Simulation summary

Compound & System & Method & Remark & Result \\
\hline
Si–O bond cleavage in the low-k organosilicate cluster model Si(CH$_3$)$_3$–OSiH$_3$ by HF with H$_3$PO$_4$ in aqueous solution & 1 M pre-complexed etchant, +3 explicit H2O, direct reaction, no adduct formed & LC-ωPBE-D3(BJ)/SMD//B3LYP-D4 & this method missed its lab check & Gibbs free energy barrier at 25 °C (largest rise from the reactants or any preceding minimum) 99.5 kJ mol⁻¹; per-bond log10 TST rate (rate in s⁻¹) for 1 M preassociated etchant at T = 25 °C -4.6 \\
aqueous cleavage of the Hf-N bond of Hf(NH2)3-NHHf(NH2)3 (a cluster model of a nitrogen-rich nitride of Hf) by HCl & 3 additional explicit water molecules, 1 M preassociated etchant, incoming ligand binds to the metal first & LC-ωPBE-D3(BJ)/SMD//B3LYP-D4 & this method missed its lab check; rough, as its top isn't a saddle; the metal has fewer neighbors than in many solids, so may react far more easily than its film; the metal may hold too few waters; ωB97M-V's barriers on metals are below measured ones; forms with a further bridge, which can be much lower, were left out & Gibbs free energy barrier at 25 °C (largest rise from the reactants or any preceding minimum) 61.6 kJ mol⁻¹; per-bond log10 TST rate (rate in s⁻¹) for 1 M preassociated etchant at T = 25 °C 2.0 \\
HCl-mediated Si–N bond cleavage in the Si(NHSiH$_3$)$_3$-NH$_2$ cluster model of SiN_x in water & 3 additional explicit water molecules, 1 M preassociated etchant, direct pathway without an adduct, not the lowest pathway found & PBE0-D3(BJ)/SMD//B3LYP-D4 & this method missed its lab check; ωB97M-V's Si-N barriers are far below those from measured etch rates & Gibbs free energy barrier at 25 °C (largest rise from the reactants or any preceding minimum) 68.1 kJ mol⁻¹ \\
aqueous cleavage of the Si-O bond of Si(CH2NH2)(OH)2-OSiH3 (a cluster model of a low-k film or a silane's monolayer) by water (helped by H3PO4) & 1 M etchant, 3 more waters treated explicitly, associative channel & r2SCAN-D4/SMD//B3LYP-D4 & this method missed its lab check & Gibbs free energy barrier at 25 °C (largest rise from the reactants or any preceding minimum) 49.4 kJ mol⁻¹; log10 of the pseudo-first-order Eyring rate constant per bond in s⁻¹ at 25 °C and 1 mol/L etchant 4.1 \\
hydrolysis of the Si–N bond in the silicon nitride cluster model Si(NH$_2$)$_2$F-N(SiH$_3$)$_2$ by water in aqueous solution & in pure water, 3 extra waters treated explicitly, associative pathway other than the most favorable one found & ωB97M-V/C-PCM//B3LYP-D4 & this method missed its lab check; ωB97M-V's Si-N barriers are far below those from measured etch rates & Gibbs free energy barrier at 25 °C (largest rise from the reactants or any preceding minimum) 80.7 kJ mol⁻¹ \\
aqueous cleavage of the Zn-O bond of Zn(OH)(H2O)2-OZn(OH)(H2O)2 (a cluster model of an oxide of In, Ga, Zn or Sn, such as IGZO or ITO) by Cl⁻ & alternative path (not the lowest found) with the incoming ligand adding to the metal first, 3 extra explicit waters, 1 M etchant & LC-ωPBE-D3(BJ)/SMD//B3LYP-D4 & this method missed its lab check; rough, as a constrained structure stands in for a saddle; the metal has fewer neighbors than in many solids, so may react far more easily than its film; the metal may hold too few waters; ωB97M-V's barriers on metals are below measured ones; forms with a further bridge, which can be much lower, were left out & Gibbs free energy barrier at 25 °C (largest rise from the reactants or any preceding minimum) 56.0 kJ mol⁻¹ \\
the aqueous cleavage of the Si-N bond of Si(NHSiH3)2F-NHSiH3 (a cluster model of silicon nitride) by acid hydrolysis with H3O⁺ & 3 further explicit waters, etchant at 1 mol/L, associative path & DLPNO-CCSD(T)/CBS//B3LYP-D4 plus ωB97M-V/SMD solvation & this method missed its lab check; ωB97M-V's Si-N barriers are far below those from measured etch rates & Gibbs free energy barrier at 25 °C (largest rise from the reactants or any preceding minimum) 47.8 kJ mol⁻¹; log10 of the pseudo-first-order Eyring rate constant per bond in s⁻¹ at 25 °C and 1 mol/L etchant 4.4 \\
water attack facilitated by H$_3$PO$_4$(aq) on the SiN_x model cluster Si(NH$_2$)(OH)$_2$-NH$_2$ with rupture of the Si–N bond & 1 M etchant, 3 more waters treated explicitly, associative channel & ωB97M-V/SMD//B3LYP-D4 & this method missed its lab check; ωB97M-V's Si-N barriers are far below those from measured etch rates & Gibbs free energy barrier at 25 °C (largest rise from the reactants or any preceding minimum) 30.5 kJ mol⁻¹; log10 of the pseudo-first-order Eyring rate constant per bond in s⁻¹ at 25 °C and 1 mol/L etchant 7.5 \\
aqueous cleavage of the Si-O bond of Si(OSi(OH)3)2F-OSi(OH)3 (a cluster model of SiO2) by HF with H3O⁺ & associative reaction path, 1 M etchant as a preformed complex, 3 added explicit waters & ωB97M-V/C-PCM//B3LYP-D4 & this method missed its lab check & Gibbs free energy barrier at 25 °C (largest rise from the reactants or any preceding minimum) 77.2 kJ mol⁻¹; per-bond log10 TST rate (rate in s⁻¹) for 1 M preassociated etchant at T = 25 °C -0.7 \\
Si-Si oxidation in the Si(SiH$_3$)$_2$(OH)-SiH$_3$ silicon cluster model by H$_2$O$_2$(aq) & no further explicit waters, etchant at 1 mol/L, one-step oxidation & ωB97M-V/SMD//B3LYP-D4 & this method missed its lab check; a closed shell was kept, though an open one is lower; probably too high, as this functional overestimates saddles with a long O-O bond & Gibbs free energy barrier at 25 °C (largest rise from the reactants or any preceding minimum) 150.8 kJ mol⁻¹; log10 of the pseudo-first-order Eyring rate constant per bond in s⁻¹ at 25 °C and 1 mol/L etchant -13.6; log_10 of the second-order transition-state theory rate constant per bond in M⁻¹ s⁻¹ (25 °C, dilute limit) -13.6 \\
Si-N bond breaking by OH⁻(aq) in SiCN modeled as a Si(CH$_3$)(OH)$_2$-NHSiH$_3$ cluster & 1 M etchant, 3 more waters treated explicitly, associative channel & r2SCAN-D4/SMD//B3LYP-D4 & this method missed its lab check; ωB97M-V's Si-N barriers are far below those from measured etch rates & Gibbs free energy barrier at 25 °C (largest rise from the reactants or any preceding minimum) 57.0 kJ mol⁻¹; log10 of the pseudo-first-order Eyring rate constant per bond in s⁻¹ at 25 °C and 1 mol/L etchant 2.8 \\
the aqueous cleavage of the Si-N bond of Si(OSiH3)2(NH2)-NHSiH3 (a cluster model of silicon oxynitride) by HF & 3 further explicit waters, etchant at 1 mol/L, an alternative to the lowest path found, associative path & r2SCAN-D4/SMD//B3LYP-D4 & this method missed its lab check; ωB97M-V's Si-N barriers are far below those from measured etch rates & Gibbs free energy barrier at 25 °C (largest rise from the reactants or any preceding minimum) 65.3 kJ mol⁻¹ \\
wet-etch step in which aqueous H$_3$PO$_4$ breaks the Si-O bond of the arsenic-doped oxide model Si(OH)$_3$-OAs(OH)$_2$ & 1 M etchant, 3 more waters treated explicitly, associative channel & r2SCAN-D4/SMD//B3LYP-D4 & this method missed its lab check & Gibbs free energy barrier at 25 °C (largest rise from the reactants or any preceding minimum) 57.5 kJ mol⁻¹; log10 of the pseudo-first-order Eyring rate constant per bond in s⁻¹ at 25 °C and 1 mol/L etchant 2.7 \\
aqueous-phase Si–H scission of Si(OH)$_2$F-H by HF & 1 M etchant, 3 more waters treated explicitly, associative channel, distinct from the lowest-lying path found & ωB97M-V/SMD//B3LYP-D4 & this method missed its lab check & Gibbs free energy barrier at 25 °C (largest rise from the reactants or any preceding minimum) 73.7 kJ mol⁻¹ \\
Sc–O bond cleavage in Sc(OH)F(H$_2$O)-OSc(OH)$_2$(H$_2$O) (a cluster model of Sc$_2$O$_3$) by HF in aqueous solution & alternative path (not the lowest found) with the incoming ligand adding to the metal first, 3 extra explicit waters, 1 M etchant & PBE0-D3(BJ)/SMD//B3LYP-D4 & this method missed its lab check; the metal has fewer neighbors than in many solids, so may react far more easily than its film; the metal may hold too few waters; ωB97M-V's barriers on metals are below measured ones; forms with a further bridge, which can be much lower, were left out & Gibbs free energy barrier at 25 °C (largest rise from the reactants or any preceding minimum) 49.2 kJ mol⁻¹ \\
aqueous cleavage of the Si-N bond of Si(NHSiH3)3-NH2 (a cluster model of silicon nitride) by H2O2 (keeping its O-O bond) & 1 M etchant, 3 more waters treated explicitly, associative channel & ωB97M-V/C-PCM//B3LYP-D4 & this method missed its lab check; ωB97M-V's Si-N barriers are far below those from measured etch rates & Gibbs free energy barrier at 25 °C (largest rise from the reactants or any preceding minimum) 60.1 kJ mol⁻¹; log10 of the pseudo-first-order Eyring rate constant per bond in s⁻¹ at 25 °C and 1 mol/L etchant 2.3 \\